Simulation summary

Al5P3Sb2 (R3m)
functional: PBEsol
formation energy: -0.32 eV atom⁻¹